Calculated properties

## Ge8S3Se4Te in Cm, neutral germanium-site vacancy (V_Ge) (site 2 of 8), vs. pure elements, 48 atoms/cell
MACE-MPA-0 (machine-learned potential) results
defect formation energy: -0.37 eV

## (001)-oriented CdPb2Te3 surface in Immm, 13.2 Å thick film
PET-OMat-S (machine-learned potential) results
E_surf: 0.21 J m⁻²

## Rh2MnZr in Fm-3m, neutral zirconium-site vacancy (V_Zr), vs. pure elements, 32 atoms/cell
DFT-PBEsol results
defect formation energy: 3.79 eV

## Na4KI5 in I4/mmm
DFT-r2SCAN results
electron band mass: 0.30 m₀